DFT results

Au4GaSbSn2 [P2/m] | r2SCAN (remark: elastically unstable) | elastic stiffness C11 101 GPa | elastic stiffness C12 63.2 GPa | elastic stiffness C13 82.8 GPa | elastic stiffness C22 121 GPa | elastic stiffness C23 85.2 GPa | elastic stiffness C33 82.9 GPa
ordered LaMg0.5Zn1.5Cu2 [P-4m2] | r2SCAN | zinc 3d occupation number per atom 10 | Zn 3d-band center vs. E_F (occupied states) -7.35 eV
Cu4La [I4/mmm] | r2SCAN | intensity reflection coefficient at 450 nm 51 % | intensity reflection coefficient at 550 nm 56 % | intensity reflection coefficient at 633 nm 61 % | intensity reflection coefficient at 650 nm 61 %
PtSTe [C2/m] | r²SCAN+rVV10 | intensity reflection coefficient at 450 nm 56 % | intensity reflection coefficient at 550 nm 52 % | intensity reflection coefficient at 633 nm 51 % | intensity reflection coefficient at 650 nm 51 %
Br2HgO2Sr2 [C2/m] | r2SCAN | shortest Hg–O bond length 2.00 Å | shortest Sr–O bond length 2.43 Å | shortest Hg–Br bond length 3.32 Å
GeRh5Sc2 [Pbam] | r2SCAN | calculated energy band gap 0.00 eV
CsRbAuAs [Ama2] | r²SCAN+rVV10 | shortest Au–As bond length 2.50 Å | shortest Rb–As bond length 3.55 Å | shortest Cs–As bond length 3.62 Å
NbFe2B2 [I4/mmm] | r2SCAN | average net Bader charge per Nb atom 1.48 e | average net Bader charge per Fe atom 0.18 e | average net Bader charge per B atom -0.92 e